Calculated properties

At the RPA@r2SCAN level, ordered Ba0.5Sr0.5C2 [Cm] (SL with (m, n) = (1, 1)) shows an E_form of -0.20 eV per atom.
According to r²SCAN, LaCeAu2Sb2Bi2 [Pmm2] (SL with (m, n) = (1, 1)) (remark: doubtful: it includes the strain energy of another functional's geometry) has an E_form of -0.74 eV per atom.
At the HSE06 level, ZrRu2Ge2 [I4/mmm] shows an E_form of -0.62 eV per atom.
According to r²SCAN, RbHSO3 [P-1] has an E_form of -1.54 eV per atom.
According to SevenNet-0 (machine-learned potential), Cu2InGaO4 [R-3m] (SL with (m, n) = (2, 2)) has an E_form of -1.22 eV per atom.
According to r²SCAN, TaW [Pm-3m] has an E_form of -0.09 eV per atom.
According to PBEsol, Ta2Zr2In2AlGa [P4mm] (2 + 2 superlattice) has an E_form of -0.23 eV per atom.
At the PET-MAD-S 1.6 (machine-learned potential) level, VMoWSi3C6 [P3m1] (SL with (m, n) = (1, 1)) shows an E_form of 0.08 eV per atom.
At the PBEsol level, HfZrRu2N4 [P2/m] shows an E_form of -0.91 eV per atom.
At the SevenNet-l3i5 (machine-learned potential) level, CsAg2BrCl2 [Cmcm] shows an E_form of -0.99 eV per atom.
According to PBEsol, MnVRh2 [P4/mmm] (SL with (m, n) = (1, 1)) (remark: not the ground state) has an E_form of -0.20 eV per atom.
Experimentally, Ni3Ge (Pm-3m) has a formation enthalpy of -117 kJ/mol. At the PBEsol level, L12 Ni3Ge [Pm-3m] shows an E_form of -0.34 eV per atom.
According to PET-OMat-S (machine-learned potential), YCoFeSi2 [I-4m2] has an E_form of -0.77 eV per atom.
At the HSE06 level, In2BrCl [P4/mmm] (1 + 1 superlattice) shows an E_form of -0.77 eV per atom.
According to PET-OMat-S (machine-learned potential), WB4 [Immm] has an E_form of -0.08 eV per atom.
When AgF2 (Pbca) is measured, the formation enthalpy is -365.44 kJ/mol. At the RPA@r2SCAN level, AgF2 [Immm] shows an E_form of -1.01 eV per atom.